Computed values

AuRbSe (Cmcm, no. 63), V_Rb× center, (001)-oriented, in-plane biaxial strain of +1.5%, supercell size 24 atoms by DFT (PBEsol) => average displacement of first-nearest-neighbor atoms away from the defect site -0.029 Å, maximum host-atom displacement Δr_max 0.365 Å
HfTi2N3 (I4/mmm), neutral N vacancy (next to 1 Hf and 5 Ti), 30-atom cell by DFT (PBEsol) => average displacement of first-nearest-neighbor atoms away from the defect site 0.095 Å, maximum host-atom displacement Δr_max 0.105 Å
ordered Ta0.5Nb0.5P (Cm, no. 8), V_P× center (site 6 of 6), supercell size: 36 atoms by r2SCAN meta-GGA => average displacement of first-nearest-neighbor atoms away from the defect site 0.017 Å, maximum host-atom displacement Δr_max 0.054 Å
CuCr2S4 (I41/amd), neutral Cr vacancy, 28-atom cell by DFT (PBE) => average displacement of first-nearest-neighbor atoms away from the defect site 0.110 Å, maximum host-atom displacement Δr_max 0.166 Å
SnSiC2 (P3m1), neutral C vacancy (site 1 of 6), 36-atom cell by DFT (PBEsol) => average displacement of first-nearest-neighbor atoms away from the defect site -0.068 Å, maximum host-atom displacement Δr_max 0.146 Å
In2NP (R3m, no. 160), V_N× center (site 2 of 2), supercell size: 32 atoms by DFT (PBE) => average displacement of first-nearest-neighbor atoms away from the defect site 0.020 Å, maximum host-atom displacement Δr_max 0.227 Å
δ-AlHO2 (Pmn2_1, no. 31), V_H× center, supercell size: 32 atoms by DFT (PBEsol) => average displacement of first-nearest-neighbor atoms away from the defect site 0.024 Å, maximum host-atom displacement Δr_max 0.052 Å
Al12As9P2Sb (Pm, no. 6), V_As× center (site 1 of 6), supercell size: 24 atoms by DFT (PBE) => average displacement of first-nearest-neighbor atoms away from the defect site -0.172 Å, maximum host-atom displacement Δr_max 0.564 Å
C5Hf2Ta3 (C2/m, no. 12), Ta_Hf× center, supercell size: 30 atoms by DFT (PBEsol) => average displacement of first-nearest-neighbor atoms away from the defect site -0.032 Å, maximum host-atom displacement Δr_max 0.035 Å
rock-salt sodium bromide, V_Br× center, supercell size: 32 atoms by DFT (PBE) => average displacement of first-nearest-neighbor atoms away from the defect site 0.044 Å, maximum host-atom displacement Δr_max 0.044 Å
Al2GaInSe6 (R3, no. 146), Ga_Al× center (site 2 of 2), supercell size: 40 atoms by DFT (PBE) => average displacement of first-nearest-neighbor atoms away from the defect site 0.036 Å, maximum host-atom displacement Δr_max 0.047 Å
InMnO3 (P63/mmc), neutral In-on-Mn antisite, 30-atom cell by DFT (PBEsol) (remark: not the ground state) => average displacement of first-nearest-neighbor atoms away from the defect site 0.135 Å, maximum host-atom displacement Δr_max 0.169 Å
InN4Sc2Y (I-4m2, no. 119), V_In× center, supercell size: 32 atoms by DFT (PBE) => average displacement of first-nearest-neighbor atoms away from the defect site 0.110 Å, maximum host-atom displacement Δr_max 0.115 Å
ordered Mg0.5Zn0.5O (P3m1, no. 156), Mg_Zn× center (site 1 of 2), supercell size: 32 atoms by DFT (PBEsol) => average displacement of first-nearest-neighbor atoms away from the defect site -0.011 Å, maximum host-atom displacement Δr_max 0.040 Å
Mg5O7Zn2 (C2/m, no. 12), V_O× center (next to 4 Mg and 2 Zn), supercell size: 56 atoms by r2SCAN meta-GGA => average displacement of first-nearest-neighbor atoms away from the defect site -0.043 Å, maximum host-atom displacement Δr_max 0.384 Å
C3NNb4 (Fmm2, no. 42), V_C× center (site 1 of 2), supercell size: 24 atoms by DFT (PBE) => average displacement of first-nearest-neighbor atoms away from the defect site 0.052 Å, maximum host-atom displacement Δr_max 0.055 Å
BrI3S4Sb4 (Pm, no. 6), V_S× center (site 1 of 4), supercell size: 24 atoms by PBE+D3(BJ) => average displacement of first-nearest-neighbor atoms away from the defect site -0.164 Å, maximum host-atom displacement Δr_max 0.462 Å
Cu2NbRu5Ta6 (Pm, no. 6), Cu_Ru× center (site 5 of 5), supercell size: 28 atoms by DFT (PBEsol) => average displacement of first-nearest-neighbor atoms away from the defect site 0.004 Å, maximum host-atom displacement Δr_max 0.057 Å
Hf2Mn (Fd-3m, no. 227), V_Hf× center (6-fold site), supercell size: 24 atoms by DFT (PBEsol) => average displacement of first-nearest-neighbor atoms away from the defect site -0.135 Å, maximum host-atom displacement Δr_max 0.135 Å
Mg2ZnO3 (P21/m), neutral O vacancy (next to 3 Mg and 3 Zn), 24-atom cell by r2SCAN meta-GGA => average displacement of first-nearest-neighbor atoms away from the defect site -0.047 Å, maximum host-atom displacement Δr_max 0.324 Å
CHf3N2 (I4/mmm, no. 139), V_N× center, supercell size: 30 atoms by DFT (PBE) => average displacement of first-nearest-neighbor atoms away from the defect site 0.060 Å, maximum host-atom displacement Δr_max 0.077 Å
MoS2Se2W (P3m1, no. 156), Se_W× center, supercell size: 24 atoms by PBE+D3(BJ) => average displacement of first-nearest-neighbor atoms away from the defect site 0.074 Å, maximum host-atom displacement Δr_max 0.142 Å
CaMn2O4 (C2/c, no. 15), V_Mn× center (site 1 of 2), supercell size: 28 atoms by DFT (PBE) => average displacement of first-nearest-neighbor atoms away from the defect site 0.425 Å, maximum host-atom displacement Δr_max 1.311 Å
Pb2TiNbO6 (P4/mmm), neutral O vacancy (next to 2 Nb), 30-atom cell by DFT (PBEsol) => average displacement of first-nearest-neighbor atoms away from the defect site 0.057 Å, maximum host-atom displacement Δr_max 0.182 Å